Simulation summary

formula; symmetry; case; theory; volume [Å3/atom]
TlKIn2O2; Cm, #8; under 8 GPa; PET-MAD-S 1.6 (machine-learned potential); 18.6
VS3; Cmcm, #63; under 1 GPa; rev-vdW-DF2; 16.1